Simulation summary

Crystal; Symmetry; Method; Lowest optical phonon at the zone centre (negative if imaginary) [cm⁻¹]
VCu3O6; Cmc21; PBEsol; 51.66